formula & system & method & remark & ΔG‡ at 25 °C (maximum rise in G from the reactants or any prior on- or off-path minimum) [kJ/mol] & log10 of the pseudo-first-order Eyring rate constant per bond in s⁻¹ at 25 °C and 1 mol/L etchant \\
\hline
Sn–O bond cleavage in Sn(CH3)(OH)2-OSn(OH)2CH3 (tin-oxo photoresist cluster model) by H3PO4 in aqueous solution & 3 further explicit waters, etchant at 1 mol/L, a path on which the metal first binds the new group & PBE0-D3(BJ)/SMD//B3LYP-D4 & this method missed its lab check; the metal has fewer neighbors than in many solids, so may react far more easily than its film; the metal may hold too few waters; ωB97M-V's barriers on metals are below measured ones; forms with a further bridge, which can be much lower, were left out & 25.2 & 8.4 \\